First-principles data

Q: What does r²SCAN give for IrV2Ti (space group F-43m)?
A: The plasma frequency ω_p is 4.18 eV, the v_F,rms is 4.11 ×10⁵ m/s, the interconnect figure of merit ρλ is 12.3 ×10⁻¹⁶ Ω m² and the spin polarization of the current is -64 %.

Q: What does r²SCAN give for Fr3Os2O8 (space group R-3m)?
A: The plasma frequency ω_p is 0.41 eV, the v_F,rms is 0.44 ×10⁵ m/s, the interconnect figure of merit ρλ is 142 ×10⁻¹⁶ Ω m², the smallest principal plasma frequency is 0.40 eV, the maximum plasma energy ħω_p is 0.41 eV and the ρ × λ (best axis) is 142 ×10⁻¹⁶ Ω m².